(0001) face of beta-Si3N4 carrying 6.0 NH2 sites and 6.0 NH sites per nm², band of the rock of NH2 bonded to Si (mixed with the Si-N stretch of NH2 bonded to Si; motion of the slab's own bonds; the lower in wavenumber of 2 such; one mode per cell) at the reacting site after the step N-H* + N-Hf(NH2)3* → (N)2Hf(NH2)2* + NH3 (earlier: HfCl4 binds at N-H and loses Cl as HCl, then NH3 replaces the grafted group's Cl with NH2, releasing HCl (three times)), cell covering 1.5 square nanometres by DFT-PBEsol (remark: not checked against measurements; the product may have lower forms; less sure, as it couples to atoms that were held) → out-of-plane IR intensity per cell 24 km/mol
amorphous InGaZnO4 with 6.9 OH/nm², band of the skeletal bend at Al bonded to C and three O (the lower in wavenumber of 2 such; 2 modes per cell) at the reacting site before the step O-AlMe(OiPr)* + H2O → O-Al(OH)(OiPr)* + CH4 (earlier: AlMe2(OiPr) monomer binds at O-H and loses Me as CH4), cell covering 1.2 square nanometres by DFT-PBEsol (remark: not checked against measurements; one small patch, and a learned potential made the glass) → out-of-plane IR intensity per cell 9.6 km/mol
(2×1)-reconstructed Si(100) surface with each dimer atom capped by a single H, band of the skeletal bend at CH bonded to two C (mixed with the C-C stretch of CH bonded to two C; 2 modes per cell) at the reacting site after the step Si-H* + SiPh(OMe)3 → Si-SiPh(OMe)2* + MeOH, cell covering 1.2 square nanometres by DFT-PBEsol (remark: not checked against measurements; the product may have lower forms) → out-of-plane IR intensity per cell 0.2 km/mol
bare (0001)-oriented Ru, band of the C-C stretch of CH bonded to two C and Ru (mixed with the bend of CH bonded to two C and two Ru; the 2nd highest in wavenumber of 4 such; one mode per cell) at the reacting site after the step RuCp2 → C10H9Ru* + H* (RuCp2 dissociates at a C-H bond of a ring), cell covering 1.0 square nanometres by DFT-PBEsol (remark: not checked against measurements; the product may have lower forms) → out-of-plane IR intensity per cell 1.9 km/mol
hydroxylated α-cristobalite SiO2(101) (single silanols, 4.9 OH/nm²), band of the O-H stretch of weakly hydrogen-bonded OH bonded to In and Si (one mode per cell) at the reacting site after the step O-SiMe3* + InMe3 → O-InMe2* + SiMe4 (earlier: SiMe3(NMe2) binds at O-H and loses NMe2 as HNMe2), cell covering 1.6 square nanometres by DFT-PBEsol (remark: not checked against measurements; another conformer than in r2SCAN+rVV10; the product may have lower forms) → out-of-plane IR intensity per cell 1.9 km/mol
clean 2×1-reconstructed Si0.75Ge0.25(001) surface, band of the wag of PH2 bonded to Si (one mode per cell) at the reacting site after the step PH3(g) → PH2* + H* (at the two atoms of one dimer (bare Si and bare Si)), cell covering 2.4 square nanometres by DFT-PBEsol (remark: not checked against measurements; the product may have lower forms) → out-of-plane IR intensity per cell 1.1 km/mol
hydroxylated alpha-Al2O3 (0001) carrying 15.3 × 10¹⁴ bridging OH/cm², band of the Si-O stretch of O bonded to two Al and Si (one mode per cell) at the reacting site after the step O-H* + SiMe2(NMe2)2 → O-SiMe2(NMe2)* + HNMe2, cell covering 1.4 square nanometres by r2SCAN+rVV10 (remark: not checked against measurements; the product may have lower forms) → out-of-plane IR intensity per cell 180 km/mol
HfO2(-111) (monoclinic, hydroxylated, terminal OH 2.3/nm², bridging OH 2.3/nm²), band of the Hf-O stretch of OH bonded to two Hf (mixed with the bend of OH bonded to two Hf; the higher in wavenumber of 2 such; one mode per cell) at the reacting site after the step O-H* + HfCl4 → O-HfCl3* + HCl, cell covering 1.3 square nanometres by DFT-PBEsol (remark: not checked against measurements; the product may have lower forms; less sure, as it couples to atoms that were held) → out-of-plane IR intensity per cell 0.4 km/mol
bare (110)-oriented Mo, band of the skeletal bend at N bonded to two C and two Mo (mixed with the rock of CH3 bonded to N; symmetric Mo-N stretch of N bonded to two C and two Mo; one mode per cell) at the reacting site before the step NMe2* + H* → HNMe2 (earlier: HNMe2 dissociates at a bond to H), cell covering 1.1 square nanometres by DFT-PBEsol (remark: not checked against measurements) → out-of-plane IR intensity per cell 0.0 km/mol
bare (111)-oriented Rh, band of the bend of CH bonded to two C and Ru (mixed with the C-C stretch of CH bonded to two C and Ru; the 3rd highest in wavenumber of 6 such; 2 modes per cell) at the reacting site after the step RuCp2 → Ru(C5H5)* + C5H5*, cell covering 1.0 square nanometres by DFT-PBEsol (remark: not checked against measurements; the product may have lower forms) → out-of-plane IR intensity per cell 0.8 km/mol
hydroxylated wurtzite ZnO(0001), with 5.6 bridging OH per nm², band of the Zn-O stretch of O bonded to Mo and Zn (2 modes per cell) at the reacting site after the step O-H* + MoO2Cl2 → O-MoO2Cl* + HCl, 1.1 nm² cell by DFT-PBEsol (remark: not checked against measurements; the slab has an unscreened polarization field; the product may have lower forms; rough, from few k-points) → sum of the two in-plane components of the infrared intensity per cell 29 km/mol
Ir(111), with a quarter layer of O in fcc hollows (2×2), band of the C-H stretch of CH2 bonded to two C (the 3rd highest in wavenumber of 3 such; one mode per cell) at the reacting site after the step Ru(EtCp)2 → C14H17Ru* + H* (Ru(EtCp)2 dissociates at a C-H bond of an ethyl's CH3), 1.0 nm² cell by r2SCAN+rVV10 (remark: not checked against measurements; the product may have lower forms) → out-of-plane IR intensity per cell 15 km/mol